Computed values

formula; space group; case; functional; remark; result; measured
Mn-Ni compound Mn3Ni; Fmmm, no. 69; -; DFT (PBEsol); doubtful; "N(E) within ~0.4 eV of EF 1.015 states/eV per atom; degree of spin polarisation around EF 12.55 %; maximum local spin moment 1.709 μ_B"; -
Nb-V-Ga compound Nb4VGa3; I4/mcm, no. 140; (101)-oriented surface, film 11.1 angstroms in thickness; SevenNet-0 (machine-learned potential); -; specific surface energy 2.0 J/m2; -
W3MoS4Te4; Cm, no. 8; atomically thin sheet, number of layers: 2; optB88-vdW; -; conduction band minimum below the vacuum level 4.0 eV; -
Zr2PdNiCu2Ga2; P-4m2; neutral Ni vacancy, 32-atom cell, from the pure elements; GAM; doubtful: it includes the strain energy of another functional's geometry; ΔEf 1.8 eV; -
KAuTe2 (potassium gold telluride); P4/mbm, no. 127; (100)-oriented surface, film 4.0 angstroms in thickness; WC; -; calculated lowest direct band-gap energy E_dir 1.059 eV; -
MgCdZnO3; P-4m2; Cl substituting for O (next to 2 Cd and 2 Zn), 1 in 24; r2SCAN meta-GGA; -; "calculated widest gap in the density of states around EF 1.163 eV; calculated E_gap (HOMO-LUMO) 0.000 eV"; -
SrCF; C2/m, no. 12; (010)-oriented surface, film 4.1 angstroms in thickness; DFT (PBEsol); -; conduction band minimum below the vacuum level 1.6 eV; -
In2AlF6; C2/m; (010) surface, 14.5 Å film; HSE06 hybrid DFT; doubtful: it includes the strain energy of another functional's geometry; specific surface energy 0.2 J/m2; -
Sc3Hf2ZrN6; C2/m; -; r2SCAN meta-GGA; -; shortest interatomic distance d_min 2.239 angstrom; -
Ca5Au4Ge (calcium gold germanide); P4/mmm, no. 123; (101)-oriented surface, film 10.4 angstroms in thickness; HSE06 hybrid DFT; -; calculated Eg 0.0 eV; -
Ca-Mg-Pt-Al compound Ca2MgPt4Al3; P-4m2, no. 115; Cd-for-Mg substitution, substituted fraction x = 1/4; r2SCAN meta-GGA; -; "length of lattice vector a 4.174 angstrom; unit-cell edge length c 10.87 angstrom; average distance from the dopant site to its 8 nearest neighbors 2.818 angstrom; per-atom volume change ΔV/V0 0.373 %"; -
Nb-V-Au compound Nb2VAu; P4/mmm, no. 123; (110)-oriented surface, film 11.4 angstroms in thickness; DFT-LDA; -; work function 4.7 eV; -
TaNbCAs; P-6m2, no. 187; Bi-for-As substitution (next to 6 Nb), substituted fraction x = 1/8; r2SCAN meta-GGA; -; substitution energy 2.5 eV; -
Cr-Pd-Au compound CrPd2Au; P4/mmm, no. 123; Mo-for-Cr substitution, substituted fraction x = 1/8; r2SCAN meta-GGA; -; "length of lattice vector a 4.001 angstrom; unit-cell edge length c 3.861 angstrom; average distance from the dopant site to its 12 nearest neighbors 2.765 angstrom; per-atom volume change ΔV/V0 0.095 %"; -
rock-salt PuAs; -; -; HSE06 hybrid DFT; -; net magnetization 2.5 μ_B/atom; saturation moment per atom 0.175 μB
LaVNiP2 (lanthanum vanadium nickel phosphide); I-4m2, no. 119; neutral vacant La site, 25-atom host supercell; HSE06 hybrid DFT; -; "N(E) within ~0.4 eV of EF 0.248 states/eV per atom; degree of spin polarisation around EF 66.79 %; cell spin magnetic moment 6.969 μ_B; maximum local spin moment 1.605 μ_B"; -
Mg14InBi; P4/mmm; neutral In-on-Mg antisite (site 3 of 5), 32-atom cell, from the pure elements; DFT-LDA; doubtful: it includes the strain energy of another functional's geometry; ΔEf 0.0 eV; -
KCd2F5 (potassium cadmium fluoride); Immm, no. 71; -; r2SCAN+D3(BJ)-ATM; -; CBM effective mass 0.49 m_e; -
CsSnFBr2; P2_1/m, no. 11; -; optB88-vdW; doubtful; mh* (harmonic average over directions) 1.308 m_e; -
La-Pt-Au-Ga compound LaPtAuGa2; P4/nmm, no. 129; -; WC; doubtful: it includes the strain energy of another functional's geometry; heat of formation -0.9 eV per atom; -
Ti-W-Ru-Co compound TiWRu3Co3; P4mm, no. 99; neutral Ti antisite on the Co site (next to 6 Co, 2 Ru, 2 Ti and 2 W), 32-atom host supercell; r2SCAN meta-GGA; -; N(E) within ~0.4 eV of EF 0.996 states/eV per atom; -
ordered Mg0.5Zn0.5Se; Cm, no. 8; -; PBE0; -; "calculated widest gap in the density of states around EF 3.528 eV; calculated E_gap (HOMO-LUMO) 3.528 eV"; -
Pb4Sn2S3Se3; Cm, no. 8; -; r2SCAN meta-GGA; -; "length of lattice vector a 22.24 angstrom; length of lattice vector b 4.255 angstrom; unit-cell edge length c 7.499 angstrom; lattice parameter β (conventional cell) 109.4 deg"; -
Te2As2S; R-3m, no. 166; atomically thin sheet, 1-layer; vdW-DF-cx; -; ionization potential (IP) 5.0 eV; -